Formula  Symmetry  Case  Functional  Remark  Result
Nb6In3C4  P63/mmc  -  r2SCAN  -  net magnetization 0.0 μB/atom
BaAu2SnS4  I222  -  r2SCAN  -  E_f -0.9 eV per atom
HgW7F48  Pm  -  r2SCAN+rVV10  -  volume 14 A^3/atom
ZnBe4Se5  I-4, #82  (120) facet  r2SCAN  -  ionization potential (IP) 6.2 eV
Ba2SrB3O3N3  Cc, #9  -  HSE06  -  theoretical lowest direct bandgap 4.05 eV; theoretical band gap with SOC 4.05 eV; mass density 4.57 g/cm³; energy above the convex hull of competing phases 42 meV/atom
ThSb3N  P2_1/m, #11  -  LDA  -  E_f -0.8 eV per atom
Ag2Cd2P3S9  C2  -  HSE06  -  volume 24 A^3/atom
Na3Pr2YO6  C2/m, #12  -  HSE06  4f levels left out  theoretical E_g 5.6 eV
NaAgGaAlO4  Pc, #7  -  HSE06  -  E_f -2.0 eV per atom
Zr4Ga3Si4  Cmcm  (010) surface  the study of adsorption in HSE06+D4 (starting from r2SCAN's structures)  -  energy of adsorption of hydrogen from D4-corrected HSE06 -0.02 eV
Ba5Pt2Ga2O5  I4/mmm, #139  -  r2SCAN  -  volume 20 A^3/atom
TaW2  Cmcm  -  r2SCAN  -  mass density 18.44 g/cm³; energy above the convex hull of competing phases 30 meV/atom; crystal binding energy relative to isolated atoms 8.05 eV per atom; D(E_F) 0.44 per eV per atom